Calculated properties

formula & system & theory & remark & result \\
\hline
a rearranged form of amorphous InGaZnO4 with OH, after replacing 3.4 OH per nm² by F & 1.16 nm² cell & r2SCAN+rVV10 & one patch of a glass that a learned potential made & mean Bader charge before the modification (surface Zn bonded to 1 F of the added atoms) 1.33 e; mean Bader charge after the modification (surface Zn bonded to 1 F of the added atoms) 1.37 e; mean length of the intact back bonds to O before the modification (surface Zn bonded to 1 F of the added atoms) 1.979 Å; mean length of the intact back bonds to O after the modification (surface Zn bonded to 1 F of the added atoms) 1.969 Å \\
slab of GaN(0001) passivated with NH2 on ¾ of its uppermost Ga atoms and NH3 on the remaining ¼, after one-for-one replacement of NH2 by F to a coverage of 5.7 F/nm² & 1.05 nm² cell & r2SCAN+rVV10 & the polar slab has an unscreened field & mean Bader charge before the modification (surface Ga bonded to 1 F of the added atoms) 1.68 e; mean Bader charge after the modification (surface Ga bonded to 1 F of the added atoms) 1.77 e; mean length of the intact back bonds to N before the modification (surface Ga bonded to 1 F of the added atoms) 1.949 Å; mean length of the intact back bonds to N after the modification (surface Ga bonded to 1 F of the added atoms) 1.933 Å \\
initially bare Si(100), with buckled dimers (p(2×2)), after adsorbing 13.5 Cl per nm² & 1.18 nm² cell & r2SCAN+rVV10 & a rebuilt layer, which a real surface needn't reach & mean Bader charge before the modification (lifted surface Si bonded to 3 Cl of the added atoms) 0.32 e; mean Bader charge after the modification (lifted surface Si bonded to 3 Cl of the added atoms) 2.25 e \\
initially bare bixbyite In2O3(111), after replacing 0.6 O per nm² by S & 1.78 nm² cell & r2SCAN+rVV10 & - & mean Bader charge before the modification (surface In bonded to 1 S of the added atoms) 1.90 e; mean Bader charge after the modification (surface In bonded to 1 S of the added atoms) 1.80 e; mean length of the intact back bonds to O before the modification (surface In bonded to 1 S of the added atoms) 2.166 Å; mean length of the intact back bonds to O after the modification (surface In bonded to 1 S of the added atoms) 2.160 Å \\
originally bare (10-10) face of wurtzite-type ZnO after uptake of 4.5 HF molecules per square nanometer & 1.34 nm² cell & r2SCAN+rVV10 & a rebuilt layer, which a real surface needn't reach & mean Bader charge before the modification (surface O bonded to 1 H of the added atoms) -1.24 e; mean Bader charge after the modification (surface O bonded to 1 H of the added atoms) -1.27 e; mean length of the intact back bonds to Zn before the modification (surface O bonded to 1 H of the added atoms) 1.885 Å; mean length of the intact back bonds to Zn after the modification (surface O bonded to 1 H of the added atoms) 2.027 Å \\
surface-hydroxylated bixbyite Y2O3(111) (3.1 × 10¹⁴ bridging OH/cm²) after HF uptake of 2.1 × 10¹⁴ cm⁻² & 1.94 nm² cell & r2SCAN+rVV10 & - & mean Bader charge before the modification (surface O bonded to 1 H of the added atoms) -1.46 e; mean Bader charge after the modification (surface O bonded to 1 H of the added atoms) -1.35 e; mean length of the intact back bonds to Y before the modification (surface O bonded to 1 H of the added atoms) 2.212 Å; mean length of the intact back bonds to Y after the modification (surface O bonded to 1 H of the added atoms) 2.494 Å \\
initially clean diamond(100)-(2×1) with symmetric dimers after adsorption of 4.0 O atoms per nm² & 1.01 nm² cell & r2SCAN+rVV10 & a rebuilt layer, which a real surface needn't reach; its electronic state is in doubt; r2SCAN+rVV10's magnetism here may be an artefact & mean Bader charge before the modification (lifted surface C bonded to 2 O of the added atoms) -0.04 e; mean Bader charge after the modification (lifted surface C bonded to 2 O of the added atoms) 1.66 e \\
initially bare Al(111), after adsorbing 10.9 I per nm² & 0.83 nm² cell & r2SCAN+rVV10 & a rebuilt layer, which a real surface needn't reach & mean Bader charge before the modification (lifted surface Al bonded to 1 I of the added atoms) 0.01 e; mean Bader charge after the modification (lifted surface Al bonded to 1 I of the added atoms) 0.78 e; mean length of the intact back bonds to Al before the modification (lifted surface Al bonded to 1 I of the added atoms) 2.820 Å; mean length of the intact back bonds to Al after the modification (lifted surface Al bonded to 1 I of the added atoms) 2.654 Å \\
Cl-adsorbed β-Si3N4(10-10) (1.5 atoms/nm² added to the pristine surface) & 1.32 nm² cell & r2SCAN+rVV10 & a rebuilt layer, which a real surface needn't reach & mean Bader charge before the modification (surface Si bonded to 1 Cl of the added atoms) 3.11 e; mean Bader charge after the modification (surface Si bonded to 1 Cl of the added atoms) 3.19 e; mean length of the intact back bonds to N before the modification (surface Si bonded to 1 Cl of the added atoms) 1.666 Å; mean length of the intact back bonds to N after the modification (surface Si bonded to 1 Cl of the added atoms) 1.720 Å \\
initially bare Ru(0001), after adsorbing 7.9 N per nm² & 0.76 nm² cell & r2SCAN+rVV10 & - & mean Bader charge before the modification (surface Ru bonded to 1 N of the added atoms) -0.06 e; mean Bader charge after the modification (surface Ru bonded to 1 N of the added atoms) 0.30 e; mean length of the intact back bonds to Ru before the modification (surface Ru bonded to 1 N of the added atoms) 2.656 Å; mean length of the intact back bonds to Ru after the modification (surface Ru bonded to 1 N of the added atoms) 2.658 Å \\
α-MoO3(010) (initially bare) after replacement of 3.1 O/nm² with 2 F per O & 1.29 nm² cell & r2SCAN+rVV10 & a rebuilt layer, which a real surface needn't reach; the slab may be too thin & mean Bader charge before the modification (lifted surface Mo bonded to 3 F of the added atoms) 2.80 e; mean Bader charge after the modification (lifted surface Mo bonded to 3 F of the added atoms) 2.99 e; mean length of the intact back bonds to O before the modification (lifted surface Mo bonded to 3 F of the added atoms) 2.180 Å; mean length of the intact back bonds to O after the modification (lifted surface Mo bonded to 3 F of the added atoms) 1.964 Å \\
initially bare m-ZrO2(-111) at an oxygen replacement density of 1.5 nm⁻², with 2 Br taking the place of each O & 1.33 nm² cell & r2SCAN+rVV10 & - & mean Bader charge before the modification (surface Zr bonded to 1 Br of the added atoms) 2.65 e; mean Bader charge after the modification (surface Zr bonded to 1 Br of the added atoms) 2.63 e; mean length of the intact back bonds to O before the modification (surface Zr bonded to 1 Br of the added atoms) 2.169 Å; mean length of the intact back bonds to O after the modification (surface Zr bonded to 1 Br of the added atoms) 2.155 Å \\
surface of amorphous Al2O3, initially clean, with HF adsorbed at an areal density of 14.4 nm⁻² & 1.11 nm² cell & r2SCAN+rVV10 & a rebuilt layer, which a real surface needn't reach; one patch of a glass that a learned potential made; the slab may be too thin & mean Bader charge before the modification (surface Al bonded to 1 F of the added atoms) 2.58 e; mean Bader charge after the modification (surface Al bonded to 1 F of the added atoms) 2.60 e; mean length of the intact back bonds to O before the modification (surface Al bonded to 1 F of the added atoms) 1.818 Å; mean length of the intact back bonds to O after the modification (surface Al bonded to 1 F of the added atoms) 1.834 Å \\
Mo(110) surface carrying 7.2 adsorbed chlorine atoms per nm², with no termination before adsorption & 0.84 nm² cell & r2SCAN+rVV10 & - & mean Bader charge before the modification (surface Mo bonded to 1 Cl of the added atoms) -0.07 e; mean Bader charge after the modification (surface Mo bonded to 1 Cl of the added atoms) 0.19 e; mean length of the intact back bonds to Mo before the modification (surface Mo bonded to 1 Cl of the added atoms) 2.695 Å; mean length of the intact back bonds to Mo after the modification (surface Mo bonded to 1 Cl of the added atoms) 2.685 Å \\
initially bare AlN(10-10) surface at HF coverage of 2.2 nm⁻² & 0.93 nm² cell & r2SCAN+rVV10 & - & mean Bader charge before the modification (surface Al bonded to 1 F of the added atoms) 2.43 e; mean Bader charge after the modification (surface Al bonded to 1 F of the added atoms) 2.54 e; mean length of the intact back bonds to N before the modification (surface Al bonded to 1 F of the added atoms) 1.810 Å; mean length of the intact back bonds to N after the modification (surface Al bonded to 1 F of the added atoms) 1.879 Å \\
initially uncovered monoclinic-phase HfO2 (-111) facet following adsorption of 10.7 HCl per square nanometre & 1.31 nm² cell & r2SCAN+rVV10 & a rebuilt layer, which a real surface needn't reach & mean Bader charge before the modification (lifted surface O bonded to 3 H of the added atoms) -1.25 e; mean Bader charge after the modification (lifted surface O bonded to 3 H of the added atoms) -1.20 e \\
otherwise bare anatase TiO2(101) slab carrying 3.4 adsorbed HBr per nm² & 1.16 nm² cell & r2SCAN+rVV10 & - & mean Bader charge before the modification (surface Ti bonded to 1 Br of the added atoms) 2.30 e; mean Bader charge after the modification (surface Ti bonded to 1 Br of the added atoms) 2.31 e; mean length of the intact back bonds to O before the modification (surface Ti bonded to 1 Br of the added atoms) 1.912 Å; mean length of the intact back bonds to O after the modification (surface Ti bonded to 1 Br of the added atoms) 1.965 Å \\
rearranged configuration of a-Ta2O5 with surface OH after HF adsorption at 4.7 molecules/nm² & 1.27 nm² cell & r2SCAN+rVV10 & a rebuilt layer, which a real surface needn't reach; one patch of a glass that a learned potential made & mean Bader charge before the modification (surface O bonded to 1 H of the added atoms) -1.20 e; mean Bader charge after the modification (surface O bonded to 1 H of the added atoms) -1.23 e; mean length of the intact back bonds to Ta before the modification (surface O bonded to 1 H of the added atoms) 1.963 Å; mean length of the intact back bonds to Ta after the modification (surface O bonded to 1 H of the added atoms) 2.070 Å \\
initially bare RuAl(110), after adsorbing 8.0 H per nm² & 1.00 nm² cell & r2SCAN+rVV10 & r2SCAN+rVV10's magnetism here may be an artefact & mean Bader charge before the modification (surface Ru bonded to 2 H of the added atoms) -1.83 e; mean Bader charge after the modification (surface Ru bonded to 2 H of the added atoms) -1.51 e; mean length of the intact back bonds to Al before the modification (surface Ru bonded to 2 H of the added atoms) 2.577 Å; mean length of the intact back bonds to Al after the modification (surface Ru bonded to 2 H of the added atoms) 2.599 Å \\
NiAl(110) + 8.7 O/nm² (adsorbed on the bare surface) & 0.92 nm² cell & r2SCAN+rVV10 & a rebuilt layer, which a real surface needn't reach; r2SCAN+rVV10's magnetism here may be an artefact & mean Bader charge before the modification (surface Ni bonded to 1 O of the added atoms) -1.81 e; mean Bader charge after the modification (surface Ni bonded to 1 O of the added atoms) -0.61 e; mean length of the intact back bonds to Al before the modification (surface Ni bonded to 1 O of the added atoms) 2.451 Å; mean length of the intact back bonds to Al after the modification (surface Ni bonded to 1 O of the added atoms) 2.535 Å \\
Cu(111) surface carrying 9.1 adsorbed hydrogen atoms per nm², with no termination before adsorption & 0.66 nm² cell & r2SCAN+rVV10 & - & mean Bader charge before the modification (surface Cu bonded to 2 H of the added atoms) -0.03 e; mean Bader charge after the modification (surface Cu bonded to 2 H of the added atoms) 0.19 e; mean length of the intact back bonds to Cu before the modification (surface Cu bonded to 2 H of the added atoms) 2.513 Å; mean length of the intact back bonds to Cu after the modification (surface Cu bonded to 2 H of the added atoms) 2.533 Å \\
Si0.5Ge0.5(100)-(2×1), with one H on each dimer atom, after adsorbing 4.9 HF per nm² & 1.23 nm² cell & r2SCAN+rVV10 & a rebuilt layer, which a real surface needn't reach; one random arrangement of the alloy & mean Bader charge before the modification (surface Si bonded to 1 H of the added atoms) 0.36 e; mean Bader charge after the modification (surface Si bonded to 1 H of the added atoms) 1.06 e; mean length of the intact back bonds to Ge, Si before the modification (surface Si bonded to 1 H of the added atoms) 2.377 Å; mean length of the intact back bonds to Ge, Si after the modification (surface Si bonded to 1 H of the added atoms) 2.363 Å \\
initially bare MgO(100) surface at HBr coverage of 2.8 nm⁻² & 1.41 nm² cell & r2SCAN+rVV10 & a rebuilt layer, which a real surface needn't reach & mean Bader charge before the modification (lifted surface Mg bonded to 4 Br of the added atoms) 1.74 e; mean Bader charge after the modification (lifted surface Mg bonded to 4 Br of the added atoms) 1.71 e; mean length of the intact back bonds to O before the modification (lifted surface Mg bonded to 4 Br of the added atoms) 2.098 Å; mean length of the intact back bonds to O after the modification (lifted surface Mg bonded to 4 Br of the added atoms) 2.037 Å \\
W(110) surface carrying 10.6 adsorbed oxygen atoms per nm², with no termination before adsorption & 0.85 nm² cell & r2SCAN+rVV10 & - & mean Bader charge before the modification (surface W bonded to 2 O of the added atoms) -0.07 e; mean Bader charge after the modification (surface W bonded to 2 O of the added atoms) 0.71 e; mean length of the intact back bonds to W before the modification (surface W bonded to 2 O of the added atoms) 2.717 Å; mean length of the intact back bonds to W after the modification (surface W bonded to 2 O of the added atoms) 2.732 Å \\
a rearranged form of amorphous SiO2 with F, after replacing 0.7 O per nm² by 2 F each & 1.45 nm² cell & r2SCAN+rVV10 & one patch of a glass that a learned potential made & mean Bader charge before the modification (surface Si bonded to 1 F of the added atoms) 3.37 e; mean Bader charge after the modification (surface Si bonded to 1 F of the added atoms) 3.38 e; mean length of the intact back bonds to O before the modification (surface Si bonded to 1 F of the added atoms) 1.618 Å; mean length of the intact back bonds to O after the modification (surface Si bonded to 1 F of the added atoms) 1.603 Å \\
initially bare NiSi(010), in the setting Pnma, whose b is the shortest axis, after adsorbing 10.6 F per nm² & 1.13 nm² cell & r2SCAN+rVV10 & a rebuilt layer, which a real surface needn't reach; the starting surface has a lower form & mean Bader charge before the modification (surface Ni bonded to 1 F of the added atoms) -0.53 e; mean Bader charge after the modification (surface Ni bonded to 1 F of the added atoms) -0.30 e; mean length of the intact back bonds to Si before the modification (surface Ni bonded to 1 F of the added atoms) 2.257 Å; mean length of the intact back bonds to Si after the modification (surface Ni bonded to 1 F of the added atoms) 2.245 Å \\
4H-SiC(0001), with one H on each top Si atom, after adsorbing 4.1 HF per nm² & 0.98 nm² cell & r2SCAN+rVV10 & a rebuilt layer, which a real surface needn't reach; on the hexagonally stacked one of this polytype's two terraces & mean Bader charge before the modification (lifted surface Si bonded to 3 F of the added atoms) 2.87 e; mean Bader charge after the modification (lifted surface Si bonded to 3 F of the added atoms) 3.27 e; mean length of the intact back bonds to C before the modification (lifted surface Si bonded to 3 F of the added atoms) 1.879 Å; mean length of the intact back bonds to C after the modification (lifted surface Si bonded to 3 F of the added atoms) 1.832 Å \\
initially bare Rh(111), after adsorbing 1.3 H per nm² & 0.75 nm² cell & r2SCAN+rVV10 & its electronic state is in doubt; r2SCAN+rVV10's magnetism here may be an artefact & mean Bader charge before the modification (surface Rh bonded to 1 H of the added atoms) -0.05 e; mean Bader charge after the modification (surface Rh bonded to 1 H of the added atoms) 0.01 e; mean length of the intact back bonds to Rh before the modification (surface Rh bonded to 1 H of the added atoms) 2.668 Å; mean length of the intact back bonds to Rh after the modification (surface Rh bonded to 1 H of the added atoms) 2.683 Å \\
Ag(100) surface carrying 0.8 adsorbed chlorine atoms per nm², with no termination before adsorption & 1.33 nm² cell & r2SCAN+rVV10 & - & mean Bader charge before the modification (surface Ag bonded to 1 Cl of the added atoms) -0.02 e; mean Bader charge after the modification (surface Ag bonded to 1 Cl of the added atoms) 0.11 e; mean length of the intact back bonds to Ag before the modification (surface Ag bonded to 1 Cl of the added atoms) 2.870 Å; mean length of the intact back bonds to Ag after the modification (surface Ag bonded to 1 Cl of the added atoms) 2.893 Å \\
a rearranged form of bare β-Ga2O3(010), after adsorbing 7.3 H per nm² & 1.37 nm² cell & r2SCAN+rVV10 & a rebuilt layer, which a real surface needn't reach & mean Bader charge before the modification (surface O bonded to 1 H of the added atoms) -1.23 e; mean Bader charge after the modification (surface O bonded to 1 H of the added atoms) -1.27 e; mean length of the intact back bonds to Ga before the modification (surface O bonded to 1 H of the added atoms) 1.863 Å; mean length of the intact back bonds to Ga after the modification (surface O bonded to 1 H of the added atoms) 1.933 Å \\
F-covered Ge(100) at 4.7 F atoms/nm², starting from the clean p(2×2) buckled-dimer surface & 1.28 nm² cell & r2SCAN+rVV10 & - & mean Bader charge before the modification (surface Ge bonded to 1 F of the added atoms) 0.07 e; mean Bader charge after the modification (surface Ge bonded to 1 F of the added atoms) 0.70 e; mean length of the intact back bonds to Ge before the modification (surface Ge bonded to 1 F of the added atoms) 2.500 Å; mean length of the intact back bonds to Ge after the modification (surface Ge bonded to 1 F of the added atoms) 2.473 Å \\
GaAs(110) + 8.9 Cl/nm² (adsorbed on the bare surface) & 1.35 nm² cell & r2SCAN+rVV10 & a rebuilt layer, which a real surface needn't reach & mean Bader charge before the modification (lifted surface As bonded to 1 Cl of the added atoms) -0.63 e; mean Bader charge after the modification (lifted surface As bonded to 1 Cl of the added atoms) 0.52 e \\